formula  symmetry  system  functional  remark  result  lab value
diffusion of the Al self-interstitial along the coincidence interface of Al3Sc(111) with O-terminated α-quartz SiO2(0001)  -  matched at 3:4 surface cells, rotated by 30°, SiO2 strained by 1.7% and 1.7%  RPBE  the same calculation in r2SCAN missed its lab check; an idealized interface; a lower structure may exist  migration barrier (along [10-1]) 1.25 eV; migration barrier (along [-12-1]) 1.25 eV; migration barrier in the easiest direction minus the bulk's 1.20 eV; migration barrier in the easiest direction minus the bulk's, plus the segregation energy -1.31 eV  -
OH-terminated amorphous SiO2 (4.1 OH nm⁻²)  -  tetrakis(tert-butoxo)hafnium adsorbed on a full inhibitor layer of butylphosphonic acid (bound by BuPO3H2 + OH* → PC4H10O3* + H2O; 3.4 per nm²), less one molecule per cell,, supercell area of 1.45 nm²  optB88-vdW//r2SCAN+rVV10  not checked against measurements; one patch of a glass that a learned potential made; the slab has a lower form  molecular adsorption energy (negative if bound) -1.73 eV  -
H-terminated Si(100)-(2×1) with one H per dimer atom  -  reaction Si-H* + Si(OEt)4 → Si-Si(OEt)3* + EtOH (ligand exchange on a hydrogen-ended surface), surface supercell of 1.18 nm²  r2SCAN+rVV10  -  zero-point correction to the adsorption energy before reaction 0.00 eV; zero-point correction to the reaction energy (from the separated reactants to the separated products) 0.05 eV  -
polar Pca2₁ Hf0.5Zr0.5O2 containing Gd on 12.5% of cation sites together with compensating O-site vacancies on 3.12% of O sites  -  (111) film, biaxial strain ε = +2%, one quasi-random cation arrangement in a Hf14Zr14Gd4O62 cell  r2SCAN+rVV10  not checked against measurements; the polar phase is strongly distorted  mean optical permittivity 4.75  -
an extra Rh atom in amorphous HfSiO4  -  charge +2, Fermi level at mid-gap, mean over cells' lowest sites  DD-PBE0 on r2SCAN geometries  not checked against measurements; a learned potential made the glass  solution energy (against a free Rh atom) -2.57 eV  -
non-crystalline In–Ga–Zn oxide with [In]:[Ga]:[Zn] = 4:2:3  -  O atom (bonded to 3 In; 3.33 Å from the defect) at interstitial H (charge +1; as a hydroxyl; nearest metals Zn at 2.4 Å, Zn at 2.5 Å, Zn at 2.6 Å, In at 2.8 Å and In at 3.6 Å)  r²SCAN  such values missed their lab check; a learned potential made the glass; includes a lasting rearrangement of the glass  quadrupole coupling C_Q of ¹⁷O 4.13 MHz; field-gradient asymmetry η 0.45  -
an interstitial O2 molecule in amorphous InGaZnO4 of low density (5.24 g/cm³)  -  at a site beside a void where it rests at charge 0 as a triplet O2 molecule, with O bonded to no metal, and O bonded to no metal  DD-PBE0  a learned potential made the glass; not checked against measurements, and a related check on crystals missed; one site in one model  transition level below conduction band (0/-2) 0.75 eV; transition level below conduction band (0/-1) 0.28 eV; transition level below conduction band (-1/-2) 1.22 eV  -
Ir(211) with an adlayer of H atoms  -  A = 1.09 nm²  optB88-vdW//rev-vdW-DF2  -  mean formation energy per adsorbate (16.4 per nm², against H2(g)) -0.45 eV; mean formation energy per adsorbate (20.1 per nm², against H2(g)) -0.42 eV; mean formation energy per adsorbate (21.9 per nm², against H2(g)) -0.42 eV; mean formation energy per adsorbate (23.8 per nm², against H2(g)) -0.38 eV  -
gas-phase abstraction Rh(acac)(cod) + OH → Rh(cyclo[CH2CH2CHCHCH2CHCHCH])(acac) + H2O  -  acac: acetylacetonate, cod: 1,5-cyclooctadiene  ωB97M-V//ωB97X-D3(BJ)  -  Eckart tunneling factor at the highest transition state (100 °C) 1; Eckart tunneling factor at the highest transition state (200 °C) 1; Eckart tunneling factor at the highest transition state (300 °C) 1; Eckart tunneling factor at the highest transition state (400 °C) 1  -
beta-silicon nitride  P6_3/m  Nb replacing Si (Nb_Si), total magnetic moment 2 μB for q = -1 and 1 μB for q = -2  r²SCAN  such values missed their lab check  emission width at 0 K (hole capture at charge -2) 0.64 eV  -
non-crystalline In–Ga–Zn oxide with [In]:[Ga]:[Zn] = 3:2:1  -  O atom (bonded to 2 In and 2 Ga at 2.04 to 2.20 Å), melt-quench model no. 2, without defects  r²SCAN  such values missed their lab check; a learned potential made the glass  quadrupole coupling C_Q of ¹⁷O -2.40 MHz; field-gradient asymmetry η 0.69  -
the gas-phase dissociative ionization e⁻ + MnMe(CO)2 → MnMe(CO) + CO⁺ + 2 e⁻  -  -  r2SCAN-D4//ωB97X-D3(BJ)  not checked against measurements; a structure keeps a stray imaginary mode  thermochemical threshold energy at 0 K 14.66 eV  -
pristine am-Al2O3 surface  -  surface Al atom (bonded to 4 O; 1.8 Å below the surface's top heavy atom; one of 9 alike)  HSE06 ΔSCF on r2SCAN+rVV10 geometries  one small patch, and a learned potential made the glass; its calibration, in a metal, may not carry over  core-level Al 2p3/2 binding energy (from the vacuum level, calibrated to one measured line) 80.01 eV  -
zinc-blende silicon carbide  -  Fe replacing C (Fe_C), spin-1/2 defects of charge +1 at 1×10²⁰ cm⁻³, off-site Fe in a vacancy-interstitial-type geometry, free-carrier scattering omitted  HSE06 (partly with r2SCAN force constants) + T-matrix and Boltzmann transport  the same calculation in r2SCAN missed its lab check on dopants that give free carriers; the defect's scattering is probably a little low; leaves out scattering by the defect's spin or reorientation; may not be converged in the phonon mesh; from a small supercell, whose images affect the defect strongly  lattice thermal conductivity at 300 K (free paths limited by boundaries to 20 nm) 27.0 W/(m K); lattice thermal conductivity at 300 K (free paths limited by boundaries to 100 nm) 51.5 W/(m K); lattice thermal conductivity at 300 K (free paths limited by boundaries to 1000 nm) 76.9 W/(m K)  -
pristine ruthenium (0001) substrate  -  N atom (in C8H20N2Si; bonded to H, C and Si, and to Ru of the surface) of reacted SiH2(NHtBu)2 (split into C8H21N2Si (on Ru) and H (on Ru)), adsorbed at an areal density of 0.63/nm²  PBEsol ΔSCF on r2SCAN+rVV10 geometries  not checked against measurements; other products may be lower  core-level N 1s binding-energy shift (relative to N bonded to H, C and Si in gaseous SiH2(NHtBu)2, after adding the adsorbate-free surface's work function) 0.08 eV  -
zinc-blende cadmium sulphide  F-43m  Al replacing Cd (Al_Cd)  r2SCAN with HSE06 band edges + a hydrogenic model with r2SCAN's band mass  this method missed its lab check  transition level above valence band (+1/0) 2.08 eV; transition level below conduction band (+1/0) 0.03 eV  CdS (P63mc): defect level below the conduction band 33 meV (for Al, donor, cation site), defect level below the conduction band 0.03 eV (for Al, donor, Cd site)
interstitially incorporated Li in amorphous LaAlO3  -  q = +1 e, Fermi level in mid-gap, arithmetic mean over the global-minimum sites of the cells  r2SCAN+rVV10 on r2SCAN geometries  not checked against measurements; a learned potential made the glass  solution energy (against bulk Li) -1.88 eV; solution energy (against a free Li atom) -3.50 eV  -
the reaction Al(Me-amd)I* → Al(Me-amd)* + I* on Al/Rh-terminated RhAl(110)  -  Me-amd: N,N'-dimethylacetamidinate  rev-vdW-DF2  this method missed its lab check; a pose with a barely broken bond is lower  activation barrier from the adsorbed reactant 0.01 eV  -
pristine rhodium (111) substrate  -  C atom (bonded to H and C, and to 2 Rh of the surface; one of 2 alike) of intact adsorbed C2H2, adsorbed at an areal density of 1.01/nm²  PBEsol ΔSCF on r2SCAN+rVV10 geometries  not checked against measurements  core-level C 1s binding-energy shift (relative to C bonded to H and C in gaseous C2H2, after adding the adsorbate-free surface's work function) -2.52 eV  -
gas-phase dissociative ionization e⁻ + TaF4(NHMe) → TaF3(NHMe) + F⁺ + 2 e⁻  -  -  r2SCAN-D4//ωB97X-D3(BJ)  not checked against measurements  thermochemical threshold energy at 0 K 23.87 eV  -
non-crystalline SiO2 with 1 mol of OH per 6 mol of Si (simulation cell Si36O75H6)  -  reaction Si-OH + HF → Si-F + H2O of one molecule with one Si-OH bond, for a representative 1.61 Å bond between the Si under attack (bound to 4 O) and the leaving-group O (bound to 1 H and 1 Si, bond angle 124°)  r2SCAN+rVV10  barely checked against measurements; the glass is a bond-switching model; probably about 0.2 eV too low, to judge by coupled cluster on molecules; the highest of 2 saddles  transition-state energy (relative to the free gas and the empty glass) 0.53 eV; activation barrier (from the molecule's lowest state beside the bond) 1.21 eV  -
gas-phase dissociative attachment (e + Si(NH2)4 → NH2⁻ + Si(NH2)3)  -  -  PBE0-D3(BJ)//ωB97X-D3(BJ)  not checked against measurements  thermochemical threshold energy at 0 K 4.10 eV  -
gas-phase reaction SnCl3(O2CH) → SnHCl3 + CO2  -  -  r2SCAN-D4//PBE0-D3(BJ)  not checked against measurements  reaction enthalpy at 298 K 20.4 kJ/mol  -
near-interfacial V_O in an amorphous La2O3/SiO2 bilayer, both layers amorphous  -  1.8 Å into the amorphous La2O3 from interface 1, total charge 0, reaction: the O vacancy + H2 → 2 H on its cations  r2SCAN+rVV10  one path at one site in one model; the products have a lower arrangement; a lower spin state wasn't relaxed; not checked against measurements  reverse barrier 2.40 eV; reaction energy (final less initial state) -2.21 eV  -
OH-terminated amorphous HfO2 (6.7 OH nm⁻²)  -  reaction O-[C3H7Cl2Si]* + HfCp(NMe2)3 → O-Hf(C5H5)(NMe2)2* + [C3H7Cl2Si]NMe2* (HfCp(NMe2)3 = (cyclopentadienyl)tris(dimethylamido)hafnium) at a full inhibitor layer of trichloro(propyl)silane (bound by Si(nPr)Cl3 + H* → SiC3H7Cl2* + HCl; 2.5 per nm²), less one molecule per cell,, 1.19 nm² slab cell, gas phase at 10 Pa  transition-state theory on ωB97M-V//r2SCAN+rVV10  not checked against measurements; one patch of a glass that a learned potential made; other bonds change too; with estimated vibrations  log10 of the net rate per site in s⁻¹, ignoring competing reactions (150 °C) -14.9; log10 of the net rate per site in s⁻¹, ignoring competing reactions (250 °C) -13.4; log10 of the net rate per site in s⁻¹, ignoring competing reactions (350 °C) -12.4  -
an extra Mo atom in amorphous Zr2Al2O7  -  charge 0, mean over cells  DD-PBE0 on r2SCAN geometries  not checked against measurements; a learned potential made the glass; an electronic state is unsure  barrier to migrate 10 Å from its lowest site 3.97 eV  -
CClBrI + H channel of gas-phase CHClBrI dissociation  -  -  CCSD(T)//ωB97X-D3(BJ)  not checked against measurements  bond dissociation energy at 0 K 3.93 eV  -
single gas-phase pair of neutral O and Cr atoms  -  ΔE = E_pair − ΣE_atom, lowest electronic state identified  scalar-relativistic MP2  not checked against measurements  interaction energy (0.4 Å apart) 815.6 eV; interaction energy (0.45 Å apart) 590.7 eV; interaction energy (0.5 Å apart) 425.4 eV; interaction energy (0.6 Å apart) 218.5 eV; interaction energy (0.7 Å apart) 115.5 eV; interaction energy (0.8 Å apart) 62.72 eV  -
bare Pt(111)  -  reaction hexyne → C6H9* + H* (by C-H scission; hexyne = 3-hexyne), 1.07 nm² cell  r2SCAN+rVV10  its electronic state is in doubt  C-H distance at the transition state (a bond that the reaction breaks) 1.53 Å; lower bound on the transition state's imaginary frequency 935 cm-1; zero-point correction to the transition-state energy (relative to the separated reactants) -0.14 eV  -
product-side complex on the gas-phase ligand-exchange pathway from RuCl4 + BH3 to RuHCl3 + BH2Cl  -  singlet state  ωB97X-D3(BJ)  -  B-Cl distance (bond that the reaction forms) 1.75 Å; B-Cl Mayer bond order (bond that the reaction forms) 1.29  -
V_O–Cl complex near the a-HfO2/a-In2O3 interface  -  within non-crystalline In2O3, 6.5 Å from interface no. 1  HSE  one site in one model; not checked against measurements  binding energy (positive if bound) relative to a free Cl atom (charge +1 before and after) 3.83 eV  -
gaseous GaH3(OMe2)  -  name: (dimethyl ether)trihydridogallium  CCSD(T)//ωB97X-D3(BJ)  not checked against measurements; the ion is at best metastable; a dipole-bound anion wouldn't show in this basis  adiabatic electron affinity (the anion is in loosely held pieces) -0.18 eV  -